Computed values

* InSnP (No. 107): SCAN+rVV10 theoretical band gap 0.00 eV